First-principles data

When Ho5Tl3 (space group P63/mcm) is calculated with DFT (r2SCAN), the reflectance (450 nm) is 46 %, the reflectance (550 nm) is 56 %, the reflectance (633 nm) is 51 % and the reflectance (650 nm) is 51 %.
When Cu3Te2S2 (space group C2/m) is calculated with DFT (r2SCAN), the reflectance (450 nm) is 45 %, the reflectance (550 nm) is 48 %, the reflectance (633 nm) is 48 % and the reflectance (650 nm) is 48 %.
We ran DFT (r2SCAN) on La₃RuPd₂ (space group P4/mmm, no. 123) and found that its reflectance (450 nm) is 50 %, its reflectance (550 nm) is 54 %, its reflectance (633 nm) is 56 % and its reflectance (650 nm) is 56 %.
We ran DFT (r2SCAN) on Cu₆Zn₂Al (space group C2/m, no. 12) and found that its reflectance (450 nm) is 56 %, its reflectance (550 nm) is 58 %, its reflectance (633 nm) is 81 % and its reflectance (650 nm) is 83 %.